Simulation summary

Q: What does r2SCAN give for an O atom (bonded to 3 In; 3.48 Å from the defect) at interstitial H (charge +1; as a hydroxyl; nearest metals In at 2.6 Å, In at 2.6 Å, In at 2.8 Å, In at 2.8 Å and In at 3.5 Å) in In2O3 in the amorphous state (remark: not checked against measurements; a learned potential made the glass; without the cell's charged background, about 0.2 eV higher per unit of positive charge; with the core hole its sign may differ)?
A: The initial-state contribution to the O 1s binding energy shift from the average over O atoms in the defect-free film is -0.02 eV and the initial-state ΔBE(O 1s) vs. the same atom without the defect is 0.08 eV.

Q: What does rev-vdW-DF2 give for one Nb atom on free-standing monolayer 1H-TaS2 with O in place of one S of the upper face (where it lands from above) (remark: the same calculation in r2SCAN+rVV10 missed its lab check)?
A: The vertical displacement from the sheet midplane, upward positive is 2.11 Å.

Q: What does harmonic transition-state theory on RPBE//rev-vdW-DF2 give for the dissociation of adsorbed CF3C(O)O into adsorbed CF3CO and O on Ir(211)?
A: The log10(k1/s⁻¹), forward step, T = 200 °C is -3.1, the log10(k1/s⁻¹), forward step, T = 300 °C is -0.4, the log10(k1/s⁻¹), forward step, T = 400 °C is 1.5 and the log10 of the site-normalized backward rate constant in s⁻¹ at unit coverages, 300 °C is -1.1.

Q: What does r2SCAN+rVV10 give for polar orthorhombic (Pca21) Hf0.5Zr0.5O2 with Gd on 6.25% of the cation sites and Ta on 6.25% of the cation sites (stress-free, one quasi-random Hf14Zr14Gd2Ta2O64 cell, single domain, axis 1 the long one and 3 along the polarization as counted from fluorite) (remark: not checked against measurements)?
A: The piezoelectric tensor component e33 is -1.60 C/m2, the piezoelectric tensor component e31 is -1.73 C/m2, the piezoelectric tensor component e32 is -1.67 C/m2, the piezoelectric tensor component e15 is -0.24 C/m2 and the piezoelectric tensor component e24 is 0.72 C/m2.

Task: estimate the r2SCAN result for a Zn atom (bonded to 5 O; 3.51 Å from the defect) at an O vacancy holding two H (charge +2; as one H on metal and a hydroxyl; the missing O was bonded to 2 In and 2 Zn; nearest metals Zn at 1.8 Å, In at 2.1 Å, In at 2.4 Å, Zn at 3.0 Å and Ga at 3.4 Å) in amorphous In-Ga-Zn-O (In:Ga:Zn = 1:1:2) (remark: such values missed their lab check; a learned potential made the glass).
Answer: ⁶⁷Zn quadrupole coupling constant (C_Q) 13.6 MHz and electric field gradient asymmetry parameter 0.68

Q: What does RPBE//rev-vdW-DF2 give for the reaction Ru(cymene)(tmm)(g) + 2 CH3OH(g) → Ru(s) + 7 C2H4(g) + 2 CO(g) (cymene: p-cymene, tmm: trimethylenemethane) (remark: this method missed its lab check, putting depositions too far uphill)?
A: The ΔE_rxn (electronic) is 3.45 eV, the Gibbs reaction energy at 200 °C, all gases at 1 bar each is -1.84 eV, the Gibbs reaction energy at 300 °C, all gases at 1 bar each is -2.82 eV and the Gibbs reaction energy at 400 °C, all gases at 1 bar each is -3.78 eV.

Task: estimate the RPBE ΔSCF on r2SCAN+rVV10 geometries result for a surface Ti atom (bonded to 5 N, and to Cl of the adsorbate; 0.1 Å below the adsorbate-free surface's top heavy atom; one of 3 alike) beside reacted SiHCl3 (split into Cl2HSi (on Ti) and Cl (on Ti)) on clean TiN(100) (coverage 0.86 per nm²) (remark: its lab check passed, but had no case like this; its calibration, in a metal, may not carry over; other products may be lower).
Answer: binding energy Eb of the titanium 2p3/2 level with respect to the Fermi energy after calibration to one experimental line 454.95 eV

Q: What does transition-state theory on rev-vdW-DF2//r2SCAN+rVV10 give for the reaction SiH2(NEt2)2 → SiH(NEt2)2* + H* (SiH2(NEt2)2 = bis(diethylamino)silane) at a full inhibitor layer of butanethiol (bound by BuSH → C4H9* + S* + ½ H2; 2.7 per nm²), less one molecule per cell, on bare tungsten(110) (1.48 nm² cell, gas at 10 Pa) (remark: not checked against measurements; an unconfirmed saddle; with estimated vibrations)?
A: The common logarithm of the rate coefficient for the reverse process (per second) at 250 °C is 13.0 and the log10 of the reaction probability per surface collision at 250 °C is 0.0.

Task: estimate the HSE06 ΔSCF on r2SCAN+rVV10 geometries result for an Al atom (in C3H9AlNO; bonded to O and N, and to 2 O of the surface) of the adsorbed product of the step O-AlMe(OiPr)* + NH3 → O-Al(NH2)(OiPr)* + CH4 (earlier: AlMe2(OiPr) monomer binds at O-H and loses Me as CH4) on α-cristobalite SiO2(101) slab with single (Q3) silanols at a coverage of 4.9 nm⁻² (coverage 0.61 per nm²) (remark: its lab check passed, but had no case like this; its calibration, in a metal, may not carry over; the product may have lower forms).
Answer: Al 2p3/2 core-level binding energy (CLBE, from the surface's pre-adsorption vacuum level, aligned to one measured peak) 79.93 eV

Q: What does r2SCAN give for an In atom (bonded to 5 O; to 6 O without the defect; 2.02 Å from the defect) at an O vacancy (charge +2; the missing O was bonded to 2 In, 1 Ga and 1 Zn; nearest metals In at 2.0 Å, Zn at 2.2 Å, Ga at 2.3 Å, In at 2.7 Å and Zn at 3.3 Å) in amorphous In-Ga-Zn-O (In:Ga:Zn = 1:3:6) (remark: such values missed their lab check, which had only other elements; a learned potential made the glass; includes a lasting rearrangement of the glass)?
A: The ¹¹⁵In NMR quadrupolar coupling parameter C_Q is -358 MHz and the electric field gradient asymmetry parameter is 0.12.

Q: What does RPBE give for AlRu (Pm-3m, No. 221) (in shear on (123) along [11-1], other stresses relaxed) (remark: the same calculation in r2SCAN missed its lab check; in r2SCAN an instability sets in before the peak)?
A: The τ_ideal (true shear stress, first peak) is 17.7 GPa.

Q: What does HISS give for a Sc-on-Hf substitution in monoclinic HfO2 (P2_1/c, No. 14) (net spin 2 μB at charge +1 and 1 μB at charge 0) (remark: the same atoms are lower as another defect)?
A: The mass-weighted displacement ΔQ between charge states +1 and 0 is 3.17 amu^½ Å and the largest single-atom relaxation between charge states +1 and 0 is 0.17 Å.